DFT results

ordered K1.5Li0.5CeS3 (C2/m) was studied in r2SCAN with spin–orbit coupling, where its VB spin splitting equals 0.00 meV, its linear-in-k valence-band spin-splitting parameter equals 0.00 eV Å, its CB spin splitting equals 0.00 meV and its spin-splitting coefficient α for conduction electrons equals 0.00 eV Å. Within r2SCAN with spin–orbit coupling, Sr3AlN3 (P63/m) is found to have a VB spin splitting of 0.00 meV, a linear-in-k valence-band spin-splitting parameter of 0.00 eV Å, a CB spin splitting of 0.00 meV and a spin-splitting coefficient α for conduction electrons of 0.00 eV Å.